DFT results

compound; space group; case; theory; volume [Å^3/atom]
ordered W2Al0.75Ga0.25; Immm, #71; -; DFT (PBEsol); 15
In4GaP3Sb2; R3m, #160; ε_biax = -0.8% in the (11-20) plane; BLYP+D3; 30
PbCdSn2Te2Se2; Pmmm; -; DFT (r2SCAN); 29
CsRbTeF6; P3, #143; -; DFT (r2SCAN); 19
Nb5VMo2; C2, #5; -; DFT (PBEsol); 16
MgZrPtAg; F-43m, #216; -; TM; 18
W2AlC; Cm, #8; -; SG4; 13
ScLaNi4; F-43m; -; vdW-DF2; 17
Y2SH4; R-3m, #166; -; DFT (PBEsol); 11
IrPt4; I4/m, #87; -; DFT (PBEsol); 15
Sr2ZnAlIn2; P1, #1; -; DFT (LDA); 25
Sr3GeO5; P-43m, #215; -; HSE12; 16